DFT results

Compound & Symmetry & Case & Functional & Remark & Result \\
\hline
monoclinic Rh3ReAs4 & Pm & -1% biaxial strain parallel to (001) & HSE & - & density of states within about 0.2 eV of the Fermi level 0.395 states/eV per atom; energy relative to the unstrained cell 2.770 meV/atom; mean in-plane stress, positive in tension -2.965 GPa \\
orthorhombic Ti2NbPt & Ama2 & - & r²SCAN & - & density of states within about 0.2 eV of the Fermi level 0.734 states/eV per atom \\
Al3Mo5 & Imm2 & - & GGA-PBEsol & - & density of states within about 0.2 eV of the Fermi level 0.749 states/eV per atom \\
tetragonal TiPd2 & I4/mmm & +3% [100] uniaxial strain & GGA-PBEsol & - & density of states within about 0.2 eV of the Fermi level 0.582 states/eV per atom; mean Fermi velocity 3.654 10⁵ m/s; energy relative to the unstrained cell -5.575 meV/atom; uniaxial stress, positive in tension -2.134 GPa \\
tetragonal Au3Mg4 & I4/mmm & +2.4% biaxial strain parallel to (110) & PBEsol+SOC & - & density of states within about 0.2 eV of the Fermi level 0.330 states/eV per atom \\
tetragonal Cu3SbSe4 & I-42m & - & BEEF-vdW & - & density of states within about 0.2 eV of the Fermi level 0.294 states/eV per atom \\
IrIn4 & Im-3m & on the lattice of FeIn4 & TPSS & - & density of states within about 0.2 eV of the Fermi level 0.748 states/eV per atom \\
orthorhombic CrB & Cmcm & +3% [001]/[100] shear strain & rev-vdW-DF2 & - & density of states within about 0.2 eV of the Fermi level 0.675 states/eV per atom; mean Fermi velocity 3.334 10⁵ m/s \\
tetragonal Ni2B & I4/mcm & +6.75% [001]/[100] shear strain & SCAN & - & density of states within about 0.2 eV of the Fermi level 0.572 states/eV per atom \\
hexagonal LaPdPb & P-6m2 & - & r²SCAN & doubtful & density of states within about 0.2 eV of the Fermi level 0.359 states/eV per atom; mean Fermi velocity 5.742 10⁵ m/s \\
cubic Pu4BiN3 & Pm-3m & - & GGA-PBEsol & - & density of states within about 0.2 eV of the Fermi level 3.274 states/eV per atom; spin polarisation near the Fermi level 98.23 %; shear modulus (Hill average) 62.50 GPa; Young's modulus (Hill average) 157.5 GPa; elastic constant C11 254.9 GPa; elastic constant C12 36.74 GPa \\
orthorhombic Sc4AsSe3 & Cmmm & -1.5% [010] uniaxial strain & WC & - & density of states within about 0.2 eV of the Fermi level 0.500 states/eV per atom \\